| Compound | Symmetry | System | Functional | Remark | Result |
|---|---|---|---|---|---|
| 3C-SiC | F-43m, #216 | Cl(C) defect, ground-state configuration in each charge state | DD-r²SCAN | not checked against measurements | elastic dipole P at charge +3, Fermi level at the valence band maximum, with P_ij = P δ_ij (positive for expansion of the host) 15.2 eV |
| fluorite-type CoSi₂ | - | Zn(Co) defect | RPBE | not checked against measurements | elastic dipole P, with P_ij = P δ_ij (positive for expansion of the host) 8.5 eV |
| diamond-cubic Ge | Fd-3m | interstitial F, in the lowest form on its migration path | hybrid DFT (HSE06) | the same calculation in r2SCAN missed its lab check | elastic dipole P at charge -1, Fermi level at the valence band maximum, with P_ij = P δ_ij (positive for expansion of the host) 2.8 eV |
| Pt | - | Ru(Pt) defect | DFT (PBEsol) | this method missed its lab check | elastic dipole P, with P_ij = P δ_ij (positive for expansion of the host) -3.1 eV |
| BN | F-43m | interstitial B, in its lowest form at each charge | DD-r²SCAN | not checked against measurements | elastic dipole P at charge +3, Fermi level at the valence band maximum, with P_ij = P δ_ij (positive for expansion of the host) 20.2 eV |
| Si | - | S(Si) defect, ground-state configuration in each charge state | DD-r²SCAN | - | triply degenerate eigenvalue of the elastic dipole tensor (q = 0, > 0 for dilatation of the crystal) -0.7 eV |
| B2 NiAl | - | Si(Ni) defect | DFT (PBEsol) | not checked against measurements | elastic dipole P, with P_ij = P δ_ij (positive for expansion of the host) 5.4 eV |
| CaF2-type NiSi₂ | - | V(Si) defect | RPBE | not checked against measurements | elastic dipole P, with P_ij = P δ_ij (positive for expansion of the host) -7.1 eV |
| Au | Fm-3m | Mo on Au's site | RPBE | the same calculation in PBEsol missed its lab check | elastic dipole P, with P_ij = P δ_ij (positive for expansion of the host) -0.6 eV |
| GaP | - | Gaᵢ defect, ground-state configuration in each charge state | DFT (r2SCAN) | not checked against measurements | elastic dipole P at charge +1, Fermi level at the valence band maximum, with P_ij = P δ_ij (positive for expansion of the host) 10.5 eV |
| Al | Fm-3m | Cr on Al's site | RPBE | the same calculation in PBEsol missed its lab check | elastic dipole P, with P_ij = P δ_ij (positive for expansion of the host) -3.2 eV |
| TiN | - | Cd(Ti) defect | DFT (PBEsol) | not checked against measurements | elastic dipole P, with P_ij = P δ_ij (positive for expansion of the host) 12.8 eV |